DFT results

r²SCAN+rVV10 gives a freestanding (101)-oriented tetragonal Hf₀.₅Zr₀.₅O₂ (P42/nmc) thin film with a thickness of 6 cation layers (indexed on a 3.6 × 3.6 × 5.2 Å cell, Hf and Zr in alternate planes, bare, doped with 1 La for Hf and 1 F for O per 45 Å² cell, dopants in the second cation layer) (remark: not checked against measurements; includes a move of the F to the surface) a mean Δ bond vector, doped vs undoped, in cation layer 1 from the dopant-side face of 0.45 Å, a mean Δ bond vector, doped vs undoped, in cation layer 2 from the dopant-side face of 0.40 Å, a mean Δ bond vector, doped vs undoped, in cation layer 3 from the dopant-side face of 0.13 Å, a mean Δ bond vector, doped vs undoped, in cation layer 4 from the dopant-side face of 0.06 Å, a mean Δ bond vector, doped vs undoped, in cation layer 5 from the dopant-side face of 0.03 Å and a mean Δ bond vector, doped vs undoped, in cation layer 6 from the dopant-side face of 0.03 Å.